Simulation summary

crystal	space group	case	functional	result
Cu	Fm-3m, cubic	substitutional Ag-Cl pair (both on Cu sites), 108-site cell, d_pair = 3.50 Å, site-to-site distance 3.57 Å, 4 host neighbors in common	r²SCAN	V_rel(pair) − ΣV_rel(isolated defects) 0.0 Å³; max. displacement of a matrix atom 0.14 Å; q_Bader(Ag) -0.19 e; minimum Ag-Cu distance 2.59 Å; off-center displacement of Ag 0.00 Å; q_Bader(Cl) -0.61 e
Al	Fm-3m, cubic	interstitial N paired with F sitting off-centre in the Al vacancy, 108-site supercell, pair separation 2.69 Å, 1 common host neighbor, F coordinated by 3 Al and N by 4 Al	r²SCAN	V_rel(pair) − ΣV_rel(isolated defects) 0.0 Å³; max. displacement of a matrix atom 0.25 Å; q_Bader(F) -1.03 e; minimum F-Al distance 1.91 Å; off-center displacement of F 1.55 Å; q_Bader(N) -2.46 e
Ag	Fm-3m	In-Pd pair (In on Ag's site and Pd on Ag's site), 108-site supercell, 4.12 Å apart, on lattice sites 4.11 Å apart, sharing 4 host neighbours	r²SCAN	V_rel(pair) − ΣV_rel(isolated defects) 0.5 Å³; max. displacement of a matrix atom 0.04 Å; q_Bader(In) 0.47 e; minimum In-Ag distance 2.92 Å; off-center displacement of In 0.00 Å; q_Bader(Pd) -0.24 e
Ru	P63/mmc	Al-Al pair (Al on Ru's site), 96-site supercell, 2.79 Å apart, on lattice sites 2.71 Å apart, sharing 4 host neighbours	r²SCAN	V_rel(pair) − ΣV_rel(isolated defects) 0.1 Å³; max. displacement of a matrix atom 0.04 Å; q_Bader(Al) 1.95 e; minimum Al-Ru distance 2.65 Å; off-center displacement of Al 0.04 Å
Mo	Im-3m, cubic	interstitial O paired with F sitting off-centre in the Mo vacancy, pair at 2.43 Å in a cell of 108 lattice sites, no bridging host atoms, 5 Mo in the first shell of F, 5 in that of O	r²SCAN	V_rel(pair) − ΣV_rel(isolated defects) -5.9 Å³; max. displacement of a matrix atom 0.18 Å; q_Bader(F) -0.78 e; minimum F-Mo distance 2.14 Å; off-center displacement of F 1.12 Å; q_Bader(O) -1.18 e
CuAl2	I4/mcm, tetragonal	C-N interstitial pair, solutes separated by 4.95 Å in a θ-phase supercell of 96 sites, no host atom adjacent to both, 4 Al next to C and 4 Al next to N	r²SCAN	V_rel(pair) − ΣV_rel(isolated defects) 0.4 Å³; max. displacement of a matrix atom 0.20 Å; minimum C-Al distance 1.95 Å; minimum N-Al distance 1.88 Å